At the HSE06 hybrid DFT level, monoclinic IrOsGeP3 [No. 6] shows a formation energy of -0.61 eV per atom.
At the r2SCAN+rVV10 level, monoclinic germanium(IV) selenide [No. 14] shows a density of 4.63 g/cm³, an energy above competing phases of 10 meV/atom and a cohesive energy of 3.45 eV/atom. When GeSe2 (orthorhombic) is measured, the density is 4.345 g/cm³. When GeSe2 (phase not stated) is measured, the cohesive energy is 3.14 eV per atom (heats of formation).
According to Boltzmann equation in PET-MAD, on a structure that the potential relaxed and DFT didn't, tetragonal CuBO2 [No. 122] (temperature: 300, grain: 20) has a share of the lattice thermal conductivity that is tunnelling between modes at 300 K by the Boltzmann equation in a learned potential of 5.81 %, a share of the heat-carrying phonons' scattering that is by four-phonon collisions at 300 K by the Boltzmann equation in a learned potential of 18.4 %, a free path beyond which half of the heat is carried at 300 K by the Boltzmann equation in a learned potential of 60.7 nm, a lattice thermal conductivity along a at 300 K by the Boltzmann equation in a learned potential of 8.83 W/(m K), a lattice thermal conductivity along b at 300 K by the Boltzmann equation in a learned potential of 8.83 W/(m K) and a lattice thermal conductivity along c at 300 K by the Boltzmann equation in a learned potential of 9.90 W/(m K).
According to HSE06 hybrid DFT, WSI [F-43m] has a theoretical band gap of 1.90 eV.